First-principles data

When a free-standing (111) slab of nonpolar orthorhombic (Pbcn) ZrO₂ with 5 cation layers (2 adsorbed H₂O per face per 48 Å² surface unit cell, indices based on a 5.0 × 5.6 × 5.2 Å unit cell) is calculated with r²SCAN+rVV10 (remark: not checked against measurements; the Pbcn crystal isn't quite a minimum; it may have no barrier to the lower form; only metastable), the energy relative to the bulk monoclinic (P21/c) phase and free H2O at 0 K is 248.5 meV per cation and the energy above the lowest structure found for this film is 73 meV per cation.

When the reaction MoCl5 → MoCl4* + Cl* (dissociative adsorption) on pristine Ru(0001) surface (1.01 nm² surface cell) is calculated with r²SCAN+rVV10 (remark: this method missed its lab check on barriers), the activation barrier (from the adsorbed state) is 0.15 eV and the transition-state energy (relative to the separated reactants) is -5.81 eV.

We ran DFT-r2SCAN on Si (silicon) (Fd3̄m) ([100] compression with full transverse and shear relaxation) (remark: not checked against measurements) and found that its ideal compressive strength (first peak of the true stress) is 13.5 GPa, its engineering compressive strain at the peak stress is 22 % and its ratio of the ideal strength to the Young's modulus is 0.100.

We ran r²SCAN+rVV10 on the band of the scissor of CH2 bonded to C and N (mixed with the antisymmetric deformation of CH3 bonded to N; antisymmetric deformation of CH3 bonded to C; 2 modes per cell) at the reacting site after the step N-H* + Hf(NEtMe)4 → N-Hf(NEtMe)3* + HNEtMe on SiO₂(101) (α-cristobalite, 4.9 NH₂/nm²) (cell area 1.6 nm²) (remark: not checked against measurements; one of several forms of this termination; the product may have lower forms) and found that its infrared intensity (per cell, field normal to the surface) is 3.0 km/mol.

We ran HSE06 on r²SCAN geometries on an In atom (neighbours O at 2.05, 2.14, 2.29 and 2.41 Å; nearest metal Ga at 3.03 Å; 2.38 Å from the defect) with the most spin in its sphere at an O vacancy holding one H (charge 0; as H on metal; the missing O was bonded to 2 In, 1 Ga and 1 Zn; nearest metals In at 1.6 Å, Ga at 2.3 Å, Zn at 2.3 Å, In at 2.4 Å and Ga at 3.4 Å) in amorphous InGaZnO4 (cooled at 3 K/ps) (remark: a learned potential made the glass; it may ionize in a larger cell; this form is never the stable one in HSE06) and found that its net s spin on the atom (in its PAW sphere) is 0.258 electrons, its net p spin on the atom (in its PAW sphere) is 0.105 electrons and its net d spin on the atom (in its PAW sphere) is -0.002 electrons.

We ran r²SCAN+rVV10 on a short-circuited MoN(0001)/Hf₀.₅Zr₀.₅O₂(001)/MoN(0001) capacitor with a polar Pca2_1 film and N-terminated electrodes (monodomain ordered-alloy ferroelectric 8 cation layers thick, NiAs-type MoN constrained to its in-plane lattice, abrupt interfaces, polarization with respect to Fm-3m fluorite) (remark: not checked against measurements; the electrode is strained by up to 8.1%; an electrode reconstructed) and found that its out-of-plane polarization in the film's middle as a share of the bulk's is 108 %.

When a freestanding (001)-oriented Hf₀.₅Zr₀.₅O₂ thin film 6 cation layers thick, cut from the ferroelectric orthorhombic Pca2_1 phase (polar axis c, Hf and Zr in alternate planes, with 2 × (F⁻ added on the positive face and O replaced by F on the negative face) per 26 Å² cell, faces named by its polarization as cut) is calculated with one-shot HSE06 on r²SCAN+rVV10 orbitals and geometries (remark: not checked against measurements; the film left that phase as it relaxed, and what it became depends on the search), the excess energy per surface area (mean of both faces, relative to the crystal and free HF and H2O at 0 K) is -0.293 J/m² and the energy relative to the bulk monoclinic (P21/c) phase and free HF and H2O at 0 K is -13.9 meV per cation.

When NaPt₃O₄ (Pm3̄n) (r2SCAN-optimized geometry) is calculated with DFT-HSE06, the product ρλ of resistivity and mean free path (constant mean free path) is 23.0 ×10⁻¹⁶ Ω m².

We ran HSE06 (partly with r²SCAN force constants) + T-matrix and Boltzmann transport on In(Si) in β-silicon nitride (P6₃/m) (charge state -1, free-carrier scattering neglected, defect concentration 1 × 10²⁰ cm⁻³, T = 300 K, RTA) (remark: the same calculation in r2SCAN missed its lab check on dopants that give free carriers; the defect's scattering is probably a little low; may not be converged in the phonon mesh; this method makes the pure crystal's conductivity far too high) and found that its phonon frequency (below which 50% of the heat is carried) is 3.1 THz and its phonon mean free path (below which 50% of the heat is carried) is 73 nm.

When NbOsTe4 (Pmn21) (r2SCAN structure, axes a < b < c) is calculated with r²SCAN + SOC + Boltzmann transport with a constant mean free path (remark: the same calculation in r2SCAN missed its lab check; without dispersion, so weakly bound layers or chains may lie too far apart; so anisotropic that a polycrystal's value can lie far from the mean), the apparent carrier density from the size of the mean Hall coefficient at 295 K is 0.606 ×10²² cm⁻³ and the Hall mobility at 295 K per nm of mean free path is 1.74 cm²/(V s).

When the reaction Cl* + H* → HCl(g) (recombinative desorption; both atoms leave one Ge atom) with both atoms from the first of two neighbouring top atoms that aren't dimerised (GeH-Cl and GeH-H) on otherwise H-covered 2×1 Ge(001) under an in-plane strain of −3.0% (2.41 nm² surface cell) is calculated with r²SCAN+rVV10, the H-Cl distance at the transition state (a bond that the reaction forms) is 1.59 Å, the Ge-H distance at the transition state (a bond that the reaction breaks) is 1.69 Å, the Ge-Cl distance at the transition state (a bond that the reaction breaks) is 2.69 Å and the lower bound on the transition state's imaginary frequency is 703 cm-1.

When the reaction MoO2Br2 → MoO2Br* + Br* at a full inhibitor layer of bis(dimethylamino)dimethylsilane (bound by SiMe2(NMe2)2 → SiC4H12N* + C2H6N*; 1.1 per nm²) on bare (100) face of TiN (cell footprint 1.78 nm², gas pressure set to 10 Pa) is calculated with transition-state theory on rev-vdW-DF2//r²SCAN+rVV10 (remark: not checked against measurements; from a constrained structure, not a true saddle; the product can fall back, so it assumes a further step that takes 1 s; with estimated vibrations), the log10 of the net rate per site in s⁻¹, ignoring competing reactions (250 °C) is 2.6, the log10 of the net rate per site in s⁻¹, ignoring competing reactions (400 °C) is 2.3 and the log10 of the net rate per site in s⁻¹, ignoring competing reactions (550 °C) is 2.1.

When Ni₂Si (dinickel silicide) (Pnma) (at stoichiometry) is calculated with PBEsol + transition-state theory with r²SCAN vibrations (remark: the same calculation in r2SCAN missed its lab check on diffusion in compounds; a lower path may exist), the Arrhenius activation energy at 300 °C of the net-transport (not tracer) diffusivity of Si (along b) is 3.06 eV, the log10 of the net-transport (not tracer) diffusivity of Si in cm²/s at 100 °C (along b) is -43.2, the log10 of the net-transport (not tracer) diffusivity of Si in cm²/s at 300 °C (along b) is -28.8 and the log10 of the net-transport (not tracer) diffusivity of Si in cm²/s at 400 °C (along b) is -24.8.

When an O vacancy with added H and F near the a-SiO₂/a-InGaZnO₄ interface (model 2) (a-SiO₂ side of interface 1, d = 1.7 Å) is calculated with HISS (remark: one site in one model; the defect moves or rebonds away from this site; the same calculation in HSE06 missed its lab check), the transition level above valence band of amorphous InGaZnO4 (+2/0) is 2.21 eV.

When an O atom (of a hydroxyl; neighbours In at 2.12 Å (which has 5 O), In at 2.16 Å (5 O), Zn at 2.46 Å (5 O); H at 1.040 Å; 1.04 Å from the defect) at interstitial H (charge +1; as a hydroxyl; nearest metals Zn at 2.4 Å, In at 2.5 Å, Zn at 2.6 Å, In at 2.7 Å and Zn at 2.7 Å) in amorphous In-Zn oxide (In:Zn = 1:1) is calculated with LAK ΔSCF on r²SCAN geometries (remark: a learned potential made the glass; includes a lasting rearrangement of the glass; without the cell's charged background, about 0.2 eV higher per unit of positive charge), the core-level O 1s binding-energy shift (relative to its element's mean in the defect-free film) is 0.80 eV.

We ran r²SCAN+rVV10 on tetragonal (P42/nmc) Hf0.5Zr0.5O2 with Al on 3.12% of the cation sites and Ta on 3.12% of the cation sites (stress-free, one quasi-random Hf15Zr15AlTaO64 cell) (remark: this method missed its lab check; the cell is held, and may deform if free; functionals disagree widely) and found that its mean static permittivity (at fixed strain) is 57.0, its lowest principal static permittivity (at fixed strain) is 18.0, its middle principal static permittivity (at fixed strain) is 59.6 and its highest principal static permittivity (at fixed strain) is 93.3.

When the reaction Rh(CH2CHCH2)3* → Rh(CH2CHCH2)2(CH2CHCH)* + H* on Rh(111) precovered with 3.8 NH per nm² (1.57 nm² cell) is calculated with RPBE//rev-vdW-DF2 (remark: it binds differently on the clean surface), the energy of the transition state less that on the clean surface, both relative to the gas is 0.61 eV.

When a pair of neutral O and W atoms in vacuum (most stable electronic state found, E = 0 for the dissociated atoms) is calculated with scalar-relativistic ωB97M-V (remark: not checked against measurements), the interaction energy (0.5 Å apart) is 866.0 eV, the interaction energy (0.6 Å apart) is 471.4 eV and the interaction energy (0.7 Å apart) is 260.4 eV.

We ran ωB97M-V//ωB97X-D3(BJ) on the dissociation of gaseous SiHF₂⁺ into SiHF and F⁺ (remark: not checked against measurements) and found that its dissociation energy at 0 K is 14.20 eV.

We ran DFT-r2SCAN on an In atom (neighbours O at 2.05, 2.06, 2.08 and 2.11 Å; nearest metal Zn at 3.10 Å; 3.49 Å from the defect) at interstitial H (charge +1; as a hydroxyl; nearest metals Zn at 2.5 Å, In at 2.7 Å, Zn at 2.8 Å, Ga at 3.0 Å and Zn at 3.0 Å) in amorphous In-Ga-Zn oxide (In:Ga:Zn = 1:3:2) (remark: such values missed their lab check, which had only other elements; a learned potential made the glass) and found that its quadrupole coupling C_Q of ¹¹⁵In is 291 MHz and its field-gradient asymmetry η is 0.19.

We ran optB88-vdW//rev-vdW-DF2 on Mo(321) slab with a CH₃C adsorbate layer (surface cell area 1.11 nm²) and found that its mean formation energy per adsorbate (9.9 per nm², against CH4(g) and H2(g)) is 1.37 eV and its mean formation energy per adsorbate (10.8 per nm², against CH4(g) and H2(g)) is 1.54 eV.

When Zn(Al) in zinc-blende aluminium phosphide (F4̄3m) (net charge -1 per defect, number density 1 x 10^20/cm^3, scattering by free charge carriers excluded) is calculated with PBEsol (partly with r²SCAN force constants) + T-matrix and Boltzmann transport (remark: the same calculation in r2SCAN missed its lab check on dopants that give free carriers; the defect's scattering is probably a little low), the mean phonon-defect scattering rate (1 THz) is 0.12 ns⁻¹, the mean phonon-defect scattering rate (1.5 THz) is 1.0 ns⁻¹, the mean phonon-defect scattering rate (2 THz) is 7.5 ns⁻¹, the mean phonon-defect scattering rate (3 THz) is 120 ns⁻¹, the mean phonon-defect scattering rate (4 THz) is 52 ns⁻¹ and the mean phonon-defect scattering rate (6 THz) is 45 ns⁻¹.

We ran a collision-limit estimate on ωB97M-V//PBE0-D3(BJ) on the gas-phase reaction Ti(C5Me5)(OH)3 → Ti(C5Me5)(OH)2 + OH (remark: not checked against measurements) and found that its log10 of an upper bound on the high-pressure rate constant in s⁻¹ (200 °C) is -24.7, its log10 of an upper bound on the high-pressure rate constant in s⁻¹ (300 °C) is -17.1 and its log10 of an upper bound on the high-pressure rate constant in s⁻¹ (400 °C) is -11.8.

We ran r²SCAN-D4//PBE0-D3(BJ) on the gas-phase reaction WI3 → WI2 + I and found that its bond dissociation enthalpy at 298 K is 295.1 kJ/mol.

We ran RPBE ΔSCF on r²SCAN+rVV10 geometries on an O atom (in MoO2; bonded to Mo, and to 3 W of the surface; one of 2 alike) of the adsorbed product of the step MoO2Cl* → MoO2* + Cl* (earlier: MoO2Cl2 dissociates at its bond to Cl) on bare W(110) surface (coverage 0.88 × 10¹⁴ cm⁻²) (remark: not checked against measurements; the product may have lower forms) and found that its core-level O 1s binding-energy shift (relative to O bonded to Mo in gaseous MoO2Cl2, after adding the adsorbate-free surface's work function) is -2.61 eV.

When the reaction Al(CH3CH(CH2)CH3)* + H* → Al* + CH3CH(CH3)CH3* on Al-terminated θ-CuAl2(001) is calculated with harmonic transition-state theory on rev-vdW-DF2 (remark: this method missed its lab check on barriers), the log10 of the backward rate constant in s⁻¹ (300 °C, per site at unit coverages) is -3.0.

We ran HSE06 on r²SCAN+rVV10 geometries on layered hexagonal (held flat) Ga0.75Sc0.25N with Y on 16.7% of the cation sites (stress-free, one quasi-random Ga28Sc12Y8N48 cell) (remark: not checked against measurements) and found that its highest filled level relative to the wurtzite phase's (aligned at the anions) is 0.82 eV and its lowest empty level relative to the wurtzite phase's (aligned at the anions) is -0.13 eV.

We ran DFT-PBEsol on the Σ27 (115)[1-10] symmetric tilt grain boundary in diamond-cubic C (remark: from thin grains and few k-points, so it can be tenths of an eV off; a lower structure may exist) and found that its highest occupied level relative to the bulk valence band maximum is -0.37 eV and its lowest empty level relative to the bulk conduction band minimum is -0.16 eV.

When an O atom (bonded to 3 Al at 1.80 to 1.89 Å; 2.6 Å from the defect's centre; 1.2 Å into the amorphous Al2O3 from the interface at the N face (000-1) of Al0.25Ga0.75N) at an O vacancy (charge +2; 2.9 Å into the amorphous Al2O3 from the interface at the N face (000-1) of Al0.25Ga0.75N) in a stack of Al₂O₃ layer on the (0001) surface of Al₀.₂₅Ga₀.₇₅N is calculated with HSE06 ΔSCF (remark: atoms' shifts narrowly missed their lab check; one small model of the interface; the glass has partly ordered; includes a wider rearrangement of the stack; atoms move off their sites), the core-level O 1s binding-energy shift (relative to the same atom without the defect) is 0.91 eV.

When the reaction Ni(CO)4* → Ni(CO)3* + CO* on Al/Ni-terminated NiAl(110) precovered with 5.3 CH3 per nm² (surface cell area 0.94 nm²) is calculated with harmonic transition-state theory on optB88-vdW//rev-vdW-DF2 (remark: the same calculation in rev-vdW-DF2 missed its lab check on clean surfaces' barriers; the layer rearranges into a lower form than its reference; counts from the reactant's rearranged layer; the top may be too high, as its layer is in a higher form than the reactant's; may be too fast, as any rise to the separated fragments isn't counted), the log10 of the forward rate constant in s⁻¹ (200 °C) is 8.2, the log10 of the forward rate constant in s⁻¹ (300 °C) is 8.6 and the log10 of the forward rate constant in s⁻¹ (400 °C) is 8.8.

We ran LAK on r²SCAN geometries on an O atom (bonded to 1 In, 1 Ga and 1 Zn; 2.93 Å from the defect) at interstitial H (charge -1; as H on metal; nearest metals Zn at 1.6 Å, Zn at 1.7 Å, In at 2.7 Å, In at 3.4 Å and Ga at 3.6 Å) in amorphous multicomponent oxide with In, Ga and Zn cations in a mole ratio of 5:1:6 (remark: such values missed their lab check; a learned potential made the glass; usually not the lowest form at this charge; includes a lasting rearrangement of the glass) and found that its quadrupole coupling C_Q of ¹⁷O is 4.13 MHz.

We ran PBE0-D3(BJ) on the gas-phase reaction MoCl5 + SiH4 → MoHCl4 + SiH3Cl (remark: not checked against measurements) and found that its reaction enthalpy at 298 K is -22.5 kJ/mol and its reaction entropy at 298 K and 1 bar is 34 J/(mol K).